DFT results

DFT (r2SCAN) gives antiperovskite Sr3PbO (Pm-3m) an E_f of -1.67 eV/atom. hybrid DFT (HSE06) predicts that BiLiBr4 (C2/m, monoclinic) has a theoretical band gap Eg of 3.02 eV. a search for surface states (r2SCAN) gives GaCd2CuTe4 (I-4, tetragonal) a theoretical energy range of the band gap covered by surface states of 0.00 eV, a theoretical extension of filled surface states into the gap from the valence band edge of 0.00 eV and a theoretical extent of unoccupied surface states into the band gap of 0.00 eV. DFT (r2SCAN) predicts that PtSi7O16 (C2, monoclinic) (remark: the magnetic order is undecided) has a max. atomic moment of 0.70 Bohr magnetons, a μ0M of 0.06 T and a ferromagnetic stabilization energy relative to the lowest competing magnetic order of 0.0 meV per magnetic atom. DFT (r2SCAN) gives V4FeNiO12 (P-1, triclinic) an E_f of -2.26 eV/atom. DFT (r2SCAN) predicts that a (100) slab of cerium dodecaboride (Fm-3m, cubic) has a surface formation energy of 2.81 J/m^2. DFT (r2SCAN) predicts that interstitial chlorine in MoVC (P3m1, trigonal) has a ΔV on adding one Cl atom of 16.2 Å3 and a net cell magnetic moment change ΔM for one added Cl atom of 0.00 Bohr magnetons. r2SCAN+rVV10 gives Li6ZnO4 (P42/nmc) a magnetic moment of 0.00 μ_B/atom. DFT (r2SCAN) gives hexagonal C40 titanium disilicide a theoretical band gap Eg of 0.00 eV. Experiment gives TiSi2 (ε) a band gap of 0 eV (metallic, no gap). DFT (r2SCAN) gives BeCd3S4 (Pmn2_1, orthorhombic) a V/N of 22.1 Å3/atom. DFT (r2SCAN) gives a (111) slab of Cu3Ni (Pm-3m, cubic) (nonmagnetic calculation) a surface formation energy of 1.73 J/m^2. DFT (r2SCAN) predicts that BiKO2 (C2/c, monoclinic) has an E_f of -1.50 eV/atom. derived from HSE06, and from the study of self-trapping (r2SCAN+rVV10, with the carrier's self-interaction removed), with any spin-orbit correction predicts that Zn2Li3SbO6 (C2/m, monoclinic) has a theoretical conduction band minimum relative to the small hole polaron level, with any spin-orbit correction to Eg of 2.89 eV. DFT (r2SCAN) predicts that Zn3Zr3N (Fd-3m, cubic) has a V/N of 15.7 Å3/atom. DFT (r2SCAN) predicts that a (0001) slab of GaIn8Y7Te16 (R-3m, rhombohedral) has a surface formation energy of 0.15 J/m^2. r2SCAN+rVV10 gives β-magnesium arsenide a theoretical band gap Eg of 1.38 eV. Experiment gives Mg3As2 (cubic, Ia-3) a band gap of 2.6 eV. DFT (r2SCAN) predicts that V4Ti2O9 (P-3c1, trigonal) has a Li insertion capacity of 117 mAh/g. r2SCAN+rVV10 gives a (010) slab of Na3SI (Pnma, orthorhombic) a surface formation energy of 0.33 J/m^2. DFT (r2SCAN) gives a (301) slab of MoHf2Si2 (P4/mbm, tetragonal) a vacuum work function of 4.24 eV. DFT (r2SCAN) gives a (110) slab of In5As3Se3 (Pmm2, orthorhombic) an E_ads of CO (r2SCAN) of -0.33 eV, an E_ads of H2O (r2SCAN) of -0.97 eV and a r2SCAN adsorption energy difference (CO minus H2O) of 0.64 eV. hybrid DFT (HSE06) predicts that Al2Sr2SiO7 (P2_1, monoclinic) has a theoretical band gap Eg of 5.98 eV. In experiments on Al2Sr2SiO7 (tetragonal, P-421m), the optical gap is 5.72 eV (powder, host absorption edge, undoped, diffuse reflectance). r2SCAN+rVV10 predicts that a (100) slab of Ag7Pd (Fm-3m, cubic) has a surface formation energy of 1.38 J/m^2. DFT (r2SCAN) gives a (112) slab of Zn3Rh4Sb (I4/mmm, tetragonal) (slab: large) an E_ads(O) from r2SCAN of 0.68 eV, an E_ads of CO (r2SCAN) of -2.24 eV and a r2SCAN adsorption energy of O relative to that of CO of 2.916 eV. DFT (r2SCAN) gives TaLi5O5 (C2/m, monoclinic) a density ρ of 4.60 g/cc, an energy above the convex hull of competing phases of 4 meV per atom and an E_coh per atom of 5.24 eV/atom. DFT (r2SCAN) predicts that NbNi31 (I4/mmm) has a max. atomic moment of 0.90 Bohr magnetons, a μ0M of 0.71 T, a magnitude of the spin polarisation P at the Fermi energy of 71 % and a ferromagnetic stabilization energy relative to the lowest competing magnetic order of 23 meV per magnetic atom. DFT (r2SCAN) gives a (100) slab of gadolinium scandate (Pnma, orthorhombic) (remark: edges about 0.3 eV deeper on a face of like energy) a semilocal EA of 1.78 eV and a VBM depth below vacuum (semi-local functional) of 6.40 eV. DFT (r2SCAN) gives a (001) slab of Zn4NiZr (Pmma, orthorhombic) a ΔE_ads of undissociated CO2 at the r²SCAN level of -1.87 eV. DFT (r2SCAN) predicts that a neutral sulfur-site vacancy in HgGeS (P2_1/m, monoclinic) has a change in net magnetic moment per vacancy of 0.00 Bohr magnetons. DFT (r2SCAN) predicts that Ag16Cu8OsO32P7 (P1, triclinic) (remark: the magnetic order is undecided) has a max. atomic moment of 0.27 Bohr magnetons, a μ0M of 0.01 T and a ferromagnetic stabilization energy relative to the lowest competing magnetic order of 0.0 meV per magnetic atom. TASK predicts that GaSc3O6 (P1, triclinic) has a theoretical energy difference ΔEg between the smallest direct and fundamental band gaps in TASK of 0.00 eV. DFT (r2SCAN) predicts that Li3OCl (Pm-3m) has an E_f of -1.99 eV/atom. DFT (r2SCAN) gives GaHgLa (P6_3mc, hexagonal) a bulk elastic modulus of 67 GPa.